First-principles data

| compound | case | method | remark | optical effective mass of holes m*_opt [m_e] | bare free-carrier plasmon energy [eV] |
|---|---|---|---|---|---|
| BAs (F-43m) with Ge on 1.56% of the As sites (5.7×10²⁰ cm⁻³) | periodic array of neutral dopants, at the undoped r2SCAN lattice, no spin-orbit coupling | r2SCAN meta-GGA | the same calculation in HSE06 missed its lab check | 0.335 | 1.53 |
| AlP (F-43m) with Be replacing 3.12% of the Al atoms (7.6×10²⁰ cm⁻³) | periodic dopants in the neutral charge state, lattice vectors of the r2SCAN-relaxed undoped host, spin-orbit effects omitted | LAK on r2SCAN geometries | the same calculation in HSE06 missed its lab check | 0.676 | 1.25 |